compound, symmetry, system, functional, surface formation energy [J m⁻²]
Cs12Ag2S5, "I4/mmm, No. 139", (103) surface, DFT (r2SCAN), 0.17
Fe3Ga2Ge, "P6/mmm, No. 191", (10-13) surface, DFT (r2SCAN), 1.81
MgZn2Se3, Cmc21, (310) surface, DFT (r2SCAN), 0.41
La2FeTiPN3, "P4/nmm, No. 129", (101) surface, DFT (r2SCAN), 1.27
Zr3Ta2N4, "P6_3/mmc, No. 194", (21-30) surface, DFT-PBEsol, 2.52
V2CrFe3Si2, "Pn-3m, No. 224", (110) surface, DFT (r2SCAN), 2.53
PbGe2O6, "P321, No. 150", (10-10) surface, DFT (r2SCAN), 1.23
LaTh2Mn3C6, "Amm2, No. 38", (111) surface, DFT (r2SCAN), 1.69
YMn2Si2, "I4/mmm, No. 139", (104) surface, DFT (r2SCAN), 1.68
MgPdW2O8, "P4_2/mmc, No. 131", (114) surface, DFT (r2SCAN), 0.50
MgTe, F-43m, (110) surface, r2SCAN+rVV10, 0.47
Ca2ZrS4, Cmmm, (010) surface, r2SCAN+rVV10, 0.63